Simulation summary

r²SCAN gives Be4CdZn3Te8 (P3m1) an E_f of -0.46 eV atom⁻¹.

RPA@r2SCAN gives V3PtN (Pm-3m) an E_f of -0.84 eV atom⁻¹.

OFR2 predicts that Ba2PdCuAl6 (R-3m) (remark: doubtful: it includes the strain energy of another functional's geometry) has an E_f of -0.38 eV atom⁻¹.

AM05 gives NaAlS2 (R3m) an E_f of -1.26 eV atom⁻¹.